Simulation summary

gaseous Ni(NH2NH)(EtCp) by r2SCAN-D4//ωB97X-D3(BJ) => relative energy of the triplet state (singlet taken as zero) 35.5 kJ mol⁻¹
gaseous Ni(SiClF2)Cl by r2SCAN-D4//ωB97X-D3(BJ) => relative energy of the triplet state (singlet taken as zero) 37.7 kJ mol⁻¹